DFT results

Compound, Symmetry, Case, Method, Remark, Highest zone-center phonon frequency [cm⁻¹]
Cs1 H2 Na1 O2, Pm, -, MACE-MPA-0 (machine-learned potential), doubtful: it relaxed to a cell whose proportions differ from the given one's by over 8%; without LO-TO splitting, 3706
MgZn2O3, P3m1, -, CHGNet 0.3.0 (machine-learned potential), without LO-TO splitting, 551
Cu2AuAl intermetallic, Fm-3m, at 2.5 gigapascals, r2SCAN meta-GGA, without LO-TO splitting, 249
C1 N2 Ti2 W1, Imm2, -, PET-OMAD-S (machine-learned potential), without LO-TO splitting, 740
Pd2RuCoGe2 (palladium ruthenium cobalt germanide), P-6m2, -, SevenNet-l3i5 (machine-learned potential), without LO-TO splitting, 249
CdBe2N2, P-3m1, -, GGA-PBEsol, without LO-TO splitting, 672
TaAl2 intermetallic, P6_222, -, PET-OMat-S (machine-learned potential), without LO-TO splitting, 333
Hg4 S2 Se1 Te1, P3m1, in the Cd4S2SeTe lattice, GGA-PBE, without LO-TO splitting, 256
B2 TiRh, -, -, optB88-vdW, without LO-TO splitting, 175
ZnSiN2, R3m, on the lattice of ZnGeN2, GGA-PBE, without LO-TO splitting, 909
Al3 As2 Sb1, P3m1, -, r2SCAN meta-GGA, without LO-TO splitting, 374
ScNbO4 (scandium niobium oxide), P-4m2, -, SevenNet-l3i5 (machine-learned potential), without LO-TO splitting, 628